Computed values

Formula & Symmetry & System & Theory & Average volume per atom [A^3/atom] \\
\hline
PdLa$_2$Si$_3$ & #5 & - & OFR2 & 21.4 \\
Zr2PbO2 & I4/mmm & - & HSE06 & 16.1 \\
Sc$_2$SeS & #160 & - & LDA & 18.0 \\
Al$_6$CuRh & #65 & - & PET-OMAD-S (machine-learned potential) & 14.7 \\
CsOsF6 & R-3m & - & TM & 17.6 \\
InAl4Sb5 & R3m & - & MS0 & 30.7 \\
indium gallium aluminum phosphide (In$_{2}$GaAlP$_{4}$) & P3m1 & pressurized to 2 GPa & GAM & 22.8 \\
InYLa$_2$N & #123 & - & PET-OMAD-S (machine-learned potential) & 24.9 \\